Calculated properties

compound  case  functional  remark  core-level O 1s binding-energy shift (relative to its element's mean in the defect-free film) [eV]
amorphous InGaZnO$_4$  O atom (of a hydroxyl; neighbours Ga at 1.96 Å (which has 5 O), Zn at 2.12 Å (4 O), In at 2.40 Å (5 O); H at 0.996 Å; 1.0 Å from the defect) at interstitial H (charge +1; as a hydroxyl; nearest metals Ga at 2.5 Å, Zn at 2.6 Å, Zn at 2.7 Å, In at 2.7 Å and Zn at 3.1 Å)  LAK ΔSCF on r²SCAN geometries  a learned potential made the glass; without the cell's charged background, about 0.2 eV higher per unit of positive charge  1.56